Simulation summary

PET-OMat-S (machine-learned potential) predicts that chalcopyrite-type CuPN2 (+1.6% [001] uniaxial strain) has an orientation-averaged phonon thermal conductivity at 300 K of 11.24 W/m-K, a κ_L (⊥ c, 300 K) of 9.551 W/m-K, a lattice thermal conductivity parallel to c (300 K) of 14.62 W/m-K and an average lattice thermal conductivity of the isotopically pure crystal at 300 K of 11.28 W/m-K.

DFT-HSE06 predicts that ZnAgCu [P3m1] has an E_form of 0.0 eV per atom.